Calculations on vanadium trialuminide (I4/mmm, no. 139) (in the TaAl3 lattice) with GGA-PBE yield a calculated band gap of 0.00 eV.
Calculations on SrPd2As2 (I4/mmm, no. 139) with MACE-MPA-0 (machine-learned potential) yield a formation energy of -0.78 eV per atom.
Calculations on NiTaC2 (Pnma, no. 62) with GGA-PBE yield a magnetic moment of 0.00 μB per atom.
With GFN1-xTB (tight binding), we obtain for GaAlAs2 (P-4m2) (-3% biaxial strain in the (001) plane) a volume of 22.2 Å³ per atom.
Calculations on Hf7CN6 (R-3m, no. 166) with PET-OMat-S (machine-learned potential) yield a formation energy of -1.71 eV per atom.
Calculations on ordered Ge0.625Si0.375 (P3m1, no. 156) with GGA-PBE yield a lattice constant a of 3.986 Å, a lattice constant c of 13.08 Å, a density of 4.127 g/cm³, a mean distance to the nearest neighbour of 2.438 Å, a shortest distance from Ge to its first shell of neighbours of 2.426 Å and a longest distance from Ge to its first shell of neighbours of 2.485 Å.
With GGA-PBEsol, we obtain for a free-standing 2D crystal of Sb2SeTe2 (-0.8% equibiaxial in-plane strain) an energy relative to the unstrained cell of 1.125 meV/atom and a mean in-plane stress, positive in tension of -0.707 N/m.
With GGA-PBE, we obtain for Fe2Co2N (P4/mmm, no. 123) (at 5 GPa) a volume of 10.3 Å³ per atom.
With GGA-PBEsol, we obtain for ordered InGa0.5Al0.5O3 (R3, no. 146) an elastic constant C13 of 118.6 GPa, an elastic constant C33 of 292.2 GPa, an elastic constant C44 of 75.28 GPa, a Poisson's ratio (Hill average) of 0.313, a longitudinal speed of sound in a polycrystal of 6.869 km/s and a transverse speed of sound in a polycrystal of 3.584 km/s.
With GGA-PBEsol, we obtain for L12 Ni3Pd (Pm-3m) a formation energy of 0.03 eV per atom.
Calculations on ordered Ga0.25Al0.75P0.25As0.75 (R3m, no. 160) (under biaxial strain of +2% in the (0001) plane) with GGA-PBE yield an electron effective mass of 0.08 electron masses.
Calculations on tungsten dinitride (Fd-3m, no. 227) (+4.5% axial strain along [001] at fixed cross-section) with PET-MAD-S 1.6 (machine-learned potential) yield an energy relative to the unstrained cell of 19.31 meV/atom and a uniaxial stress, positive in tension of 5.282 GPa.
With GGA-PBE, we obtain for gallium phosphide (P-6m2, no. 187) a density of states within about 0.2 eV of the Fermi level of 0.396 states/eV per atom, a mean Fermi velocity of 10.33 10⁵ m/s and an energy relative to the zinc blende structure of 535.4 meV/atom.
With r²SCAN, we obtain for InCu7O4 (P2/m, no. 10) (under biaxial strain of -1.5% in the (100) plane) (remark: doubtful) a hole mass (harmonic mean over directions) of 1.110 m_e.
With PET-OMAD-S (machine-learned potential), we obtain for Sn5Si9 (R3m, no. 160) (uniaxially strained by +2.4% along [11-20]) a volume of 25.0 Å³ per atom.
Calculations on ZrPbS (P4/nmm, no. 129) (at 0.5 GPa) with GGA-PBEsol yield a change in volume of -0.535 %.
With PBE+D3(BJ), we obtain for CsRbAgInCl6 (F-43m) a formation energy of -1.50 eV per atom.
Calculations on ordered Ba0.5Ca0.5Sb2 (Pm, no. 6) (under biaxial strain of -0.8% in the (001) plane) with r²SCAN yield a density of states within about 0.2 eV of the Fermi level of 0.174 states/eV per atom.
With PBE+D3(BJ), we obtain for ordered GaTe0.5Se0.5 (P-6m2, no. 187) (at 1 GPa) a lattice constant a of 3.907 Å, a lattice constant c of 16.00 Å, a density of 5.434 g/cm³, a mean distance to the nearest neighbour of 2.504 Å, a shortest distance from Ga to its first shell of neighbours of 2.426 Å and a longest distance from Ga to its first shell of neighbours of 2.630 Å.
With optB88-vdW, we obtain for Pd4AuAgSn4 (Pm, no. 6) a density of states within about 0.2 eV of the Fermi level of 0.341 states/eV per atom.
Calculations on a free-standing 2D crystal of titanium trichloride with revPBE yield a magnetic moment of 0.25 μB per atom.
With HSE, we obtain for CdZn3S2Se2 (R3m) (+2.4% biaxial strain in the (11-20) plane, other dimensions held) a calculated band gap of 2.09 eV.
With HSE03, we obtain for ordered SrZr0.5Ti0.5O3 (I4/m, no. 87) a calculated band gap of 3.89 eV.
With GGA-PBEsol, we obtain for ordered Cd0.75Zn0.25Se0.5Te0.5 (P3m1, no. 156) (remark: without LO-TO splitting) a highest zone-center phonon of 219 cm⁻¹.